DFT results

Crystal  Symmetry  Case  Functional  Remark  Result
α-AlF3(01-12) at its sixfold site  -  ligand transfer F* + HCl → Cl* + HF, which hands Cl to a top Al atom (originally bonded to 6 F), 1.92 nm² cell  ωB97M-V//r2SCAN+rVV10  r2SCAN+rVV10 missed its lab check on barriers; a higher saddle may lie on the way; a lower path may exist; a more strongly bound state lies off this path; the barrier may be largely the molecule's release from another site; the saddle may be that of another motion  overall activation energy with desorption included, taken as the largest climb from any state to a later one 1.32 eV
In2O3 with an amorphous structure  -  H atom (neighbours In at 1.89 Å (which has 5 O), In at 2.13 Å (4 O); nearest O at 2.49 and 2.53 Å; H at 1.60 Å) at two interstitial H from a split H2 (charge 0; as one H on metal and a hydroxyl; the metals nearest to either H are In at 1.9 Å, In at 2.1 Å, In at 2.6 Å, In at 2.6 Å and In at 3.1 Å)  LAK on r2SCAN geometries  such values missed their lab check, which had only other elements; a learned potential made the glass; includes a lasting rearrangement of the glass; the sign means little, as η is near 1  electric quadrupole coupling constant C_Q of the ²H nucleus -0.031 MHz; η_Q 0.93
Si(110), with one H on each top Si atom, then modified (added HF: 4.8 per nm²)  -  recoil ejection of H from the surface, kick along the outward normal to the H atom, which has 1 H-Si bond to the surface and lies 0.05 Å below the highest atom, 1.25 nm² cell at 0 K, one trajectory after a recoil of 4.338 eV  r2SCAN molecular dynamics  -  highest force resisting the escape of H from the surface 2.85 eV/Å; height gained by the hydrogen atom at the force maximum 0.89 Å; polar ejection angle θ as the H clears the surface 46 degrees; lateral kinetic energy of the H atom as it clears the surface 0.24 eV; slab kinetic energy as the H atom clears the surface 0.08 eV; largest displacement of any substrate atom when the hydrogen atom breaks free of the surface 0.20 Å
Br transfer from adsorbed SiBr2CH3 to the Mo/Si-terminated tetragonal MoSi2(110) surface to give SiBrCH3* and Br*  -  -  harmonic transition-state theory on rev-vdW-DF2  this method missed its lab check on barriers; no saddle, and the path may rise further  decadic logarithm of the forward rate coefficient in s⁻¹ at 200 °C 11.4; decadic logarithm of the forward rate coefficient in s⁻¹ at 300 °C 11.7; decadic logarithm of the forward rate coefficient in s⁻¹ at 400 °C 11.9; log10 of the reverse rate coefficient in s⁻¹ per surface site at 300 °C, for unit coverages of the reacting species 12.3
added B atom in a-Mo2C  -  relaxed from the largest voids, mean over sites  RPBE on r2SCAN geometries  not checked against measurements; a learned potential made the glass  insertion energy relative to bulk B -0.11 eV
α-cristobalite SiO2(101) with 4.9 single silanols per nm²  -  band of the Mo-Cl stretch of Cl bonded to Mo (mixed with the skeletal bend at Mo bonded to Cl and three O; one mode per cell) at the reacting site after the step O-SiMe3* + MoO2Cl2 → O-MoO2Cl* + SiMe3Cl (earlier: SiMe3(NMe2) binds at O-H and loses NMe2 as HNMe2), 1.6 nm² cell  DFT-PBEsol  not checked against measurements; the product may have lower forms; less sure, as it couples to atoms that were held  absolute IR intensity A per cell (E-field perpendicular to the surface) 29 km/mol
polar Pca2₁ phase of Hf0.5Zr0.5O2 with 3.12 cat.% Sr and compensating vacancies on 1.56% of O sites  -  (111) film at 0% biaxial strain, one quasi-random Zr16Hf15SrO63 cell, uniform polarization reversal with the polar and spacer layers swapping roles  r2SCAN+rVV10  -  average relative displacement of anions and cations on polarization reversal 0.537 Å; effective charge per anion over the polarisation reversal path -1.96 e
the reaction SiBr2I2* → SiBr2I* + I* on Si-terminated Mo5Si3(110)  -  -  rev-vdW-DF2  this method missed its lab check; a much lower path may exist; DFT didn't follow the whole path  reaction barrier measured from the adsorbed reactant 1.70 eV; TS energy vs. gas-phase reactant -0.79 eV
amorphous In-Ga oxide (In:Ga = 1:2)  -  O atom (bonded to 2 In and 1 Ga; to 1 In and 2 Ga without the defect; 2.71 Å from the defect) at interstitial H (charge -1; as a hydroxyl; nearest metals Ga at 2.3 Å, Ga at 2.5 Å, Ga at 2.5 Å, Ga at 2.6 Å and In at 3.0 Å)  DFT-r2SCAN  such values missed their lab check; a learned potential made the glass; metals trap two of the electrons, and in HSE06 such forms are almost never as stable as charge +1; includes a lasting rearrangement of the glass  ¹⁷O C_Q 5.10 MHz; η_Q 0.63
Ti  P63/mmc  freestanding 0.67-nm-thick (10-11)-oriented thin film, 6 atomic layers, both faces Ti-terminated and cut 0.37 Å above the next layer, 300 K, current along [11-2-3]  DFT-r2SCAN  not checked against measurements; magnetic here, unlike the bulk, perhaps spuriously; functionals differ widely on its moments; very sensitive to the Fermi level  ballistic electrical conductance per unit transverse length 2.05 G₀/nm; ballistic conductance per unit area 0.238 ×10¹⁵ S/m²; ratio of ballistic conductance per cross-sectional area to that of the bulk 0.356; CRTA conductivity divided by the bulk value at identical τ 0.163; proportion of the ballistic conductance G_bal in the spin channel with the higher transmission 50 %
amorphous gallium zinc oxide with an atomic Ga:Zn ratio of 5:1  -  Ga atom (bonded to 4 O at 1.79 to 1.87 Å), defect-free, quenched sample 8  HSE06 on r2SCAN geometries  such values missed their lab check; a learned potential made the glass; the sign means little, as η is near 1  quadrupole interaction constant C_Q of the ⁷¹Ga nucleus -15.8 MHz
SiH2Cl2(ads) → SiHCl2(ads) + H(ads) on Mo3Si(110) (Si termination, I precoverage 5.9 nm⁻²)  -  1.35 nm² cell  harmonic transition-state theory on RPBE//rev-vdW-DF2  any barrier to entering the layer is left out  log10 γ (reaction probability per gas-phase collision with the surface, no blocking by the layer, 300 °C) -23.3
amorphous gallium zinc oxide with an atomic Ga:Zn ratio of 1:2  -  O atom (bonded to 1 Ga and 3 Zn; 2.63 Å from the defect) at interstitial H (charge -1; as H on metal; nearest metals Zn at 1.6 Å, Zn at 1.7 Å, Zn at 2.3 Å, Zn at 2.5 Å and Ga at 2.9 Å)  DFT-r2SCAN  such values missed their lab check; a learned potential made the glass; usually not the lowest form at this charge  ¹⁷O C_Q 2.67 MHz; η_Q 0.41
dissociation of adsorbed Rh(CH3C(O)CHC(CH2)O) into Rh* and CH3C(O)CHC(CH2)O* on Rh(100)  -  -  optB88-vdW//rev-vdW-DF2  this method puts whole depositions too far uphill  energy of reaction with all species adsorbed separately 0.04 eV
baddeleyite-type HfO2  -  Hg replacing Hf (Hg_Hf), charge -3, spin 1/2, about C1 symmetry, nucleus: O with 3 Hf at 2.03 to 2.15 Å, 2.55 Å from the atom with the most spin  r2SCAN on HSE06 geometries  this charge is never the stable one  ¹⁷O quadrupole coupling constant -0.90 MHz; integrated spin magnetization in the atom's Voronoi volume 0.055 electrons
Co diffusion along the Σ13 (320)[001] symmetric tilt grain boundary in fcc Cu  -  -  DFT-PBEsol  the same calculation in r2SCAN missed its lab check; may depend on the cell's width  migration barrier of the Co_Cu–V_Cu complex in the [2-30] direction 0.77 eV; Co interstitial(cy) migration barrier along [2-30] 1.41 eV
Mn_5/θ-TaN(0001) with 1 ML NH occupying the next N sites  -  lowest heaped or upright form  DFT-PBEsol  an idealized termination  minimum Mn–Mn distance within the cluster 2.22 Å; d_min(N_surf) 1.92 Å; q_B(cluster) 1.78 e; total Hirshfeld spin moment of the cluster 0.0 Bohr magnetons; adhesion energy of the cluster to the support, without cluster relaxation energy (positive = attractive) 6.61 eV
dicobalt hexacarbonyl tert-butylacetylene adsorbed on GaN(0001), with OH on three in four of the top Ga atoms and H2O on the rest  -  coverage 0.95 per nm², intact  r2SCAN+rVV10  the slab has an unscreened polarization field; the surface is metastable, as it has a lower form  shortest nonbonded H···O distance between adsorbate H and surface O 2.33 Å
SiO2/Si(001) (model 4)  -  Si atom (bonded to 1 F at 1.57 Å and 3 O at 1.61 to 1.62 Å; bonded to the added F; 3.4 Å into the amorphous SiO2 from the interface) at a Si dangling bond (backed by three O) with added F (charge 0; 2.6 Å into the amorphous SiO2 from the interface) in a stack  PBEsol ΔSCF on HSE06 geometries  atoms' shifts narrowly missed their lab check; one small model of the interface; the frozen core made Si's shifts 12% too large in test molecules  Si 2p CLS vs. the same atom with the defect absent 0.88 eV; Si 2p ΔBE, initial-state part (with defect minus without, same atom) 0.67 eV; Si 2p chemical shift due to final-state effects, relative to the same atom in the defect-free system 0.21 eV
rhombohedral YOF  -  Sc replacing Y (Sc_Y)  DD-RSH-CAM  this charge state isn't settled  d_NN(Sc–O) at q = +4 1.97 Å; off-centre displacement of the Sc atom at charge +4 0.58 Å; d_NN(Sc–O) at q = +3 2.06 Å; off-centre displacement of the Sc atom at charge +3 0.51 Å; d_NN(Sc–O) at q = +2 2.04 Å; off-centre displacement of the Sc atom at charge +2 0.40 Å
hydroxylated α-Al2O3(0001), with 15.3 bridging OH per nm²  -  surface Al atom (bonded to 5 O; 1.4 Å below the adsorbate-free surface's top heavy atom; one of 2 alike) beside reacted MoCl5 (turned into Cl5HMoO (with OH from the slab, with no bond to the surface)), coverage 0.73 per nm²  HSE06 ΔSCF on r2SCAN+rVV10 geometries  its lab check passed, but had no case like this; other products may be lower  Al 2p3/2 relative binding energy (substrate line set to zero) 0.45 eV
chd adsorbed on Mo(110) precovered with 10.7 O per nm²  -  1.12 nm² cell, chd: 1,3-cyclohexadiene  rev-vdW-DF2  the layer rearranges into a higher form than its reference, and a lower one may exist; the layer has a lower arrangement that the search missed  net adsorbate charge (Bader partitioning of the electron density) -0.47 e; adsorption-induced work function change -0.84 eV; highest harmonic vibrational frequency of the adsorbate 3074 cm⁻¹
solid Cr(C5Me5)(C6H10)(NO) (C6H10 has SMILES C=C(C)C(=C)C)  -  molecular crystal, space group P21/c, 4 formula units per primitive cell  r2SCAN-D4//rev-vdW-DF2  the same calculation in rev-vdW-DF2 missed its lab check on differences between like compounds  static-lattice sublimation energy 99.1 kJ/mol; sublimation enthalpy at 298 K from the static energy with a −2RT correction 94.2 kJ/mol; dispersion component (D4) of the static energy of sublimation 63.8 kJ/mol
the aqueous cleavage of the Si-N bond of Si(NH2)3-NH2 (a cluster model of silicon nitride) by acid hydrolysis with H3O⁺  -  6 further explicit waters, etchant at 1 mol/L, associative path  r2SCAN-D4/SMD//B3LYP-D4  this method missed its lab check  G(product complex) − G(separated reactants) at 25 °C -157.7 kJ/mol